DFT results

monoclinic AcK₂Se₄U (#10) by r2SCAN+rVV10 => Bader partial charge averaged over K sites 0.80 e, Bader partial charge averaged over Ac sites 1.97 e, Bader partial charge averaged over U sites 1.85 e, Bader partial charge averaged over Se sites -1.36 e
monoclinic Co₂Cr₃Mn₃O₁₆ (#8) by r2SCAN+U => average Bader volume of Co 7.0 Å^3, average Bader volume of Mn 6.7 Å^3, average Bader volume of Cr 6.8 Å^3, average Bader volume of O 11.5 Å^3
Ba5Al5Bi (P-6m2) by r2SCAN => L* 74, a* 2, b* coordinate in CIELAB colour space -2, CIELAB chroma 3
monoclinic H₂O₅Si₂ (#5) by r2SCAN+rVV10 => hole DOS mass mdh 9.8 m_e, 300 K effective density of valence-band states NV 7.8e+20 cm^-3, energy offset between the first and second valence bands 0.04 eV
monoclinic BiIn₄Mg₃ (#12) by r2SCAN => Bader partial charge averaged over Mg sites 1.40 e, Bader partial charge averaged over In sites -0.69 e, Bader partial charge averaged over Bi sites -1.45 e
monoclinic Cl₆H₄NSb (#15) by r2SCAN + spin-orbit coupling => spin-orbit-induced spin splitting in the valence band 0.00 meV, VB spin-splitting coefficient α 0.00 eV Å, conduction-band spin splitting 0.00 meV, conduction band spin splitting parameter αc 0.00 eV Å
CoPtCrO6 (C2/c) by r2SCAN+U => atomic volume 10 A^3/atom
orthorhombic N₅NbSc₄ (#71) by r2SCAN => single-crystal elastic constant C11 460 GPa, single-crystal elastic constant C12 117 GPa, single-crystal elastic constant C13 126 GPa, single-crystal elastic constant C22 497 GPa, single-crystal elastic constant C23 114 GPa, single-crystal elastic constant C33 466 GPa
Cr2Se2BrCl (Pmm2) by r2SCAN+rVV10 => Bader partial charge averaged over Cr sites 1.36 e, Bader partial charge averaged over Se sites -0.78 e, Bader partial charge averaged over Br sites -0.53 e, Bader partial charge averaged over Cl sites -0.62 e
monoclinic F₂Fe₂O₈PbV₂ (#12) by r2SCAN+U => mh at 17° to the (001) plane normal 1.8 m_e, hole effective mass at 17° from the a axis 3.8 m_e, b-axis hole mass mh,b 6.9 m_e
C12H12AgNO3S (P21) by r2SCAN+rVV10 shifted to the HSE06 gap => refractive index (589 nm, 40° from c) 1.65, index of refraction along b at a wavelength of 589 nm 1.83, index of refraction at 589 nm along a principal axis tilted 35° from a 1.91
orthorhombic PSb₂Y₅ (#62) by r2SCAN+rVV10 => number of 3p electrons per phosphorus atom in filled states 3.8, DOS-weighted average of E − EF over occupied P 3p states -3.42 eV